AlInN2 (P-4m2) was studied in AM05, where its Hill shear modulus equals 79.20 GPa, its aggregate Young's modulus Y (VRH) equals 204.8 GPa, its AlN–InN mixing energy (F-43m endmembers as reference) equals 55.03 meV per atom, its Poisson's ratio (Voigt–Reuss–Hill average) equals 0.293, its longitudinal acoustic velocity (polycrystalline average) equals 6.997 km/s and its polycrystalline transverse sound velocity equals 3.788 km/s.
A (11-20) slab of Ga<sub>3</sub>In<sub>2</sub>Sb<sub>5</sub> (#160) (6.7 Å thick layer) was studied in GGA-PBEsol, where its work function φ equals 4.6 eV.
A (010) slab of WMoSi<sub>4</sub> (#65) (7.9 Å thick layer) was studied in GGA-PBEsol, where its work function φ equals 4.6 eV.
Within GGA-PBEsol, Si<sub>7</sub>C<sub>3</sub>Ge<sub>4</sub> (#160) is found to have a formation energy per atom of 0.4 eV atom⁻¹.
Within RPBE, the (110) surface of Cs3BrI2 (P4/mmm) (6.3 Å film) (remark: doubtful: it includes the strain energy of another functional's geometry) is found to have a surface energy of 0.0 J m-2.
Substitutional sulfur on the nitrogen site (S<sub>N</sub>) (site 2 of 4) in Ti<sub>4</sub>V<sub>3</sub>MoN<sub>4</sub> (#25) (12.5% S doping) was studied in GGA-PBEsol, where its unit-cell edge length a equals 3.993 Å, its b equals 4.251 Å, its cell length c equals 8.636 Å, its average of the 6 shortest interatomic distances from the doping site equals 2.201 Å and its volumetric strain based on volume per atom equals 4.460 %.
HfTi<sub>3</sub>Si<sub>8</sub> (#21) was studied in GGA-PBEsol, where its density of states within about 0.4 eV of the Fermi energy equals 0.360 states/eV per atom.
Within PBE+D3(BJ), a freestanding sheet of WSSe (#160) (1-layer slab) (remark: doubtful) is found to have an ionization energy of 5.0 eV.
A neutral silicon-on-germanium antisite (SiGe) (next to 1 Si and 3 Sn) in SnSi<sub>2</sub>Ge<sub>3</sub> (#156) (24-atom simulation cell) was studied in GGA-PBE, where its density of states within about 0.4 eV of the Fermi energy equals 0.061 states/eV per atom.
Substitutional silicon on the antimony site (SiSb) in B<sub>2</sub>SbAs (#115) (1 out of 8) was studied in PBE+D3(BJ) (remark: doubtful: it includes the strain energy of another functional's geometry), where its substitution energy equals -0.7 eV.
InGaAlP3 (P3m1) was studied in revPBE, where its calculated largest E<sub>g</sub> near the Fermi energy equals 1.329 eV and its calculated energy gap between occupied and unoccupied states equals 1.329 eV.
A (11-20) slab of CdGeN<sub>2</sub> (#160) (10.0 Å thick layer) was studied in SevenNet-l3i5 (machine-learned potential), where its surface energy equals 0.5 J m-2.
GaAl<sub>2</sub>InO<sub>6</sub> (#6) was studied in GGA-PBEsol, where its average volume per atom equals 10 Å3/atom.
The (101) surface of MnSi2 (I4/mcm) (3.6 Å film) was studied in r²SCAN (remark: doubtful), where its density of states within about 0.2 eV of the Fermi energy equals 0.725 states/eV per atom.
Within rSCAN, a (010) slab of TaVO<sub>5</sub> (#11) (5.6 Å thick layer) is found to have a calculated energy gap of 2.3 eV.
Within PET-MAD-S 1.6 (machine-learned potential), a (10-10) slab of Mg<sub>2</sub>Cu<sub>3</sub>Si (#194) (12.9 Å thick layer) is found to have a surface energy of 1.4 J m-2.
Within B3LYP, a sheet of MnZnCl4 (C2/m) (2 layers) is found to have a net spin moment of 0.8 Bohr magnetons per atom.
A slab cut parallel to the (101) plane of CaCo<sub>2</sub>As<sub>2</sub> (roughly 11 angstroms thick, using the ordered phase's crystallographic axes) was studied in GGA-PBE, where its density of states within about 0.2 eV of the Fermi energy equals 0.758 states/eV per atom, its spin polarisation in the vicinity of the Fermi level equals 17.54 % and its maximum site-projected spin moment equals 0.438 μB.
Within GGA-PBE, Zn5Se4Te (I-4m2) is found to have an average volume per atom of 25 Å3/atom.
A slab cut parallel to the (010) plane of Ag<sub>2</sub>InSn (roughly 10 angstroms thick, using the ordered phase's crystallographic axes) was studied in DFT-LDA, where its work function φ equals 4.5 eV.
The (110) surface of chalcopyrite MgSnAs2 (I-42d) (8.6 Å film) was studied in PBE+D3, where its ionization energy equals 5.1 eV.
In<sub>6</sub>WO<sub>12</sub> (#148) was studied in r²SCAN, where its theoretical density equals 7.505 g/cm3, its ⟨d<sub>NN</sub>⟩ equals 2.024 Å, its unit-cell edge length a equals 9.536 Å, its cell length c equals 8.973 Å and its In–neighbour distance averaged over the 6 closest atoms equals 2.199 Å. In experiments on In6WO12 (R-3), a = 9.494, c = 8.952 Å.
A (101) slab of EuCo<sub>2</sub>As<sub>2</sub> (#139) (11.1 Å thick layer) was studied in GGA-PBEsol, where its net spin moment equals 1.5 Bohr magnetons per atom.
Within GGA-PBEsol, a freestanding sheet of Hf<sub>3</sub>Se<sub>5</sub>S is found to have an electron affinity χ of 5.6 eV.